Computed values

formula	space group	case	theory	remark	result
Ni2Si	No. 62	bound O–vacancy pair, with the vacancy on the Ni site,, the lowest of the inequivalent Ni sites, O next to 2 Si and 2 Ni	r2SCAN+rVV10 on rescaled r2SCAN geometries	not checked against measurements; includes the vacancy's move to another kind of site	binding energy of interstitial O to the vacancy (positive if they attract, without zero-point energy) 1.10 eV; binding energy of interstitial O to the vacancy (positive if they attract, with zero-point energy from r2SCAN) 1.10 eV
Ni2Al3	P-3m1	O trapped at a vacancy of Al, the lowest of the inequivalent Al sites, O next to 3 Al, one Ni atom moved from its own site to a site of Al	r2SCAN+rVV10 on rescaled r2SCAN geometries	not checked against measurements; includes the vacancy's move to another kind of site	binding energy of interstitial O to the vacancy (positive if they attract, without zero-point energy) 0.77 eV; binding energy of interstitial O to the vacancy (positive if they attract, with zero-point energy from r2SCAN) 0.77 eV
TiN	Fm-3m	O trapped at a vacancy of Ti, O next to 3 Ti and 4 N	PBEsol on rescaled r2SCAN geometries	not checked against measurements	binding energy of interstitial O to the vacancy (positive if they attract, without zero-point energy) 0.88 eV; binding energy of interstitial O to the vacancy (positive if they attract, with zero-point energy from r2SCAN) 0.90 eV
TiSi2	Fddd	O trapped at a vacancy of Ti, O next to 2 Si	DFT-r2SCAN	not checked against measurements	binding energy of interstitial O to the vacancy (positive if they attract, without zero-point energy) 1.61 eV; binding energy of interstitial O to the vacancy (positive if they attract, with zero-point energy) 1.62 eV